DFT results

Li2TlAsTe4 (space group I-42m) was studied in DFT (LDA) (remark: doubtful: it relaxed to a cell whose proportions differ from the given one's by over 8%), where its volume per atom equals 28 Å³/atom.
Sc₄YN₅ (space group Immm) was studied in DFT-PBEsol (remark: without LO-TO splitting), where its maximum zone-center phonon frequency (no LO-TO splitting) equals 630 cm⁻¹.
Li₄CdN₂ (space group R3̄m) was studied in DFT (r2SCAN), where its theoretical density equals 3.644 g cm⁻³, its ⟨dNN⟩ equals 2.049 Å, its lattice constant a equals 3.595 Å, its c equals 20.54 Å and its average nearest-neighbor distance at the 2-coordinate Cd site equals 2.081 Å.
GaAl5N6 (space group P31m) was studied in r2SCAN-L, where its calculated direct band gap equals 4.118 eV.